According to PET-OMAD-S+D3(BJ) (machine-learned potential), MgZnO2 [P3m1] (+1% biaxial strain in the (10-10) plane) has a strain energy of 1.111 meV per atom and an average in-plane stress (σxx + σyy)/2 (tensile > 0) of 1.556 GPa.

At the PBE+D3(BJ) level, LiKHI [#99] ((100) in-plane biaxial strain of +1.5%) shows an average volume per atom of 27 Å³/atom.

At the DFT-LDA level, Sn₂CdPbS₄ [#12] ((100) in-plane biaxial strain of -0.75%) shows a calculated direct gap Eg,dir of 0.463 eV.

According to PBE+D3(BJ), Hg₃CdBr₈ [#111] (+2% biaxial strain parallel to (001), zero out-of-plane strain) has a calculated direct gap Eg,dir of 1.515 eV.

At the DFT-LDA level, MoSnSe₄ [#187] (under 6 GPa pressure) shows a N(EF) of 0.343 states/eV per atom.

At the rev-vdW-DF2 level, Ga₂PCl [#187] shows an E_form of -0.3 eV per atom.

According to MACE-MPA-0 (machine-learned potential), BiNaO₂ [#166] (remark: without LO-TO splitting) has a top zone-centre optical mode of 369 cm⁻¹.

According to r2SCAN meta-GGA, SnGeSb4Se8 [Cm] (+3% biaxial strain in the (010) plane) has an average volume per atom of 31 Å³/atom.

According to PET-MAD-S 1.6+D3(BJ) (machine-learned potential), Zn₄SnS₃Se₂ [#160] has an average volume per atom of 23 Å³/atom.

According to AM05, orthorhombic barium metatitanate ([010] axis strained uniaxially by +2%) has a strain energy of 2.973 meV per atom and a σ_uniaxial (tensile > 0) of 3.535 GPa.

At the DFT (PBEsol) level, Ca2Ni6P5 [I4/mmm] (at 6 GPa) shows a volume change of -3.721 %.

At the DFT-LDA level, Sr2HfMnO6 [P4/mmm] (started as P4/mmm) (remark: not the ground state; doubtful: it includes the strain energy of another functional's geometry) shows an E_form of -3.1 eV per atom.